Calculated properties

rutile SnO2 (space group P42/mnm), C on O's site, net spin 0 μB at charge +4 and 1 μB at charge +3, in a metastable form at charge +3 by DD-r²SCAN (remark: it has rearranged away from the named sites; one charge is never the lowest (negative U); the same atoms are lower as another defect; an unsure charge correction; from an extrapolated curve; such barriers missed their lab check, and real ones can be far lower) => classical capture barrier from the configuration-coordinate curves (electron capture at charge +4) 0.01 eV, Marcus capture barrier (electron capture at charge +4) 0.00 eV, Marcus capture barrier (hole capture at charge +3) 0.99 eV